KNaH4N2 (Pm) by optB88-vdW → calculated Eg 1.8 eV
ZrO2 (zirconium dioxide) (P42/nmc), -2% [001] uniaxial strain by HSE06 → calculated Eg 5.5 eV; vs lab value: unstrained ZrO2 (tetragonal, P42/nmc): band gap = 5.8 eV